amorphous ZrSiO4 with one added Co atom (Fermi level at mid-gap) was studied in r2SCAN (remark: not checked against measurements; a learned potential made the glass), where its minimum-energy charge state q equals 2 e.

an extra Ir atom in amorphous Zr2Al2O7 (Fermi level at mid-gap) was studied in PBEsol on r²SCAN geometries (remark: not checked against measurements; a learned potential made the glass), where its minimum-energy charge state q equals 1 e.

Within HSE06 on r²SCAN geometries, substitutional As on the Ga site at the P-core undissociated 60° dislocation in GaP in #216 (Burgers vector 1/2⟨110⟩, line along ⟨110⟩, glide plane (111), core structure: glide set, with a 5/7 ring and a single period, one defect per 15.4 Å of line) (remark: not checked against measurements) is found to have a most stable charge state at the dislocation core with the Fermi level at mid-gap of 0.00 e, a most stable charge state in the bulk with the Fermi level at mid-gap of 1 e, a charge transition level ε(+2/0) at the dislocation core, relative to the bulk VBM of 1.03 eV, a Fermi level above the bulk VBM at which the defect in the bulk changes between charge states +2 and +1 of 0.80 eV, a Fermi level above the bulk VBM at which the defect in the bulk changes between charge states +1 and 0 of 1.19 eV and a Fermi level above the bulk VBM at which the defect in the bulk changes between charge states 0 and -1 of 2.19 eV.

Interstitial hydrogen atom at a 30° Shockley partial dislocation in C in #227 (Burgers vector 1/6⟨112⟩, line along ⟨110⟩, glide plane (111), core structure: glide set, with its core atoms paired along the line, one defect per 10.1 Å of line) was studied in HSE06 on r²SCAN geometries (remark: not checked against measurements), where its most stable charge state at the dislocation core with the Fermi level at mid-gap equals 0.00 e, its most stable charge state in the bulk with the Fermi level at mid-gap equals 0.00 e, its charge transition level ε(+1/0) at the dislocation core, relative to the bulk VBM equals 0.77 eV, its charge transition level ε(0/-1) at the dislocation core, relative to the bulk VBM equals 3.18 eV, its Fermi level above the bulk VBM at which the defect in the bulk changes between charge states +1 and 0 equals 1.55 eV and its Fermi level above the bulk VBM at which the defect in the bulk changes between charge states 0 and -1 equals 3.97 eV.